1. reaction AlH3(N(CH3)3)* → AlH3* + N(CH3)3* on Al-terminated γ-TiAl(110) precovered with 8.8 Cl per nm², slab area 1.37 × 10⁻¹⁴ cm² per cell: optB88-vdW//rev-vdW-DF2 (remark: the same calculation in rev-vdW-DF2 missed its lab check on clean surfaces' barriers; the layer has a lower arrangement that the search missed; the surface itself rearranges; counts from the reactant's rearranged layer; the search may have missed a lower arrangement of the layer; may include a further rebuilding of the surface; the layer is metastable; only an estimate, as no saddle converged) energy of the transition state relative to the gas-phase reactant -0.89 eV, energy of the transition state less that on the clean surface, both relative to the gas -0.04 eV
2. silicon impurity at the asymmetric Σ9 CSL boundary on (111)/(-1-15), tilted about [1-10], in fcc Cu, Cu substitutional site, 2.4 Å off the boundary plane, 1 solute/1.00 nm²: r²SCAN (remark: this method missed its lab check) segregation energy from a substitutional site in bulk Cu (negative if bound) -0.10 eV
3. Si–N bond cleavage by aqueous OH⁻ in the silicon nitride cluster model Si(NH2)3-NH2, associative path, 1 extra explicit water, 1 M etchant: ωB97M-V/C-PCM//B3LYP-D4 (remark: this method missed its lab check; the change with temperature is unreliable; with so few waters the barrier may be far off; ωB97M-V's Si-N barriers are far below those from measured etch rates) log10 of the Eyring rate per bond in s⁻¹ (80 °C, 1 mol/L of etchant) 4.3
4. a-InGaZnO4 at a low density of 5.24 g/cm³, O atom (bonded to 1 In, 1 Ga and 1 Zn; 2.80 Å from the defect) at an O vacancy holding one H (charge -1; as H on metal; the missing O was bonded to 1 In, 1 Ga and 1 Zn; nearest metals Ga at 1.5 Å, Zn at 1.7 Å, In at 2.3 Å, Zn at 3.0 Å and Zn at 3.3 Å): r²SCAN (remark: such values missed their lab check; a learned potential made the glass; it may ionize in a larger cell; metals trap two of the electrons, and in HSE06 such forms are almost never as stable as charge +1) quadrupole coupling C_Q of ¹⁷O -2.81 MHz, field-gradient asymmetry η 0.54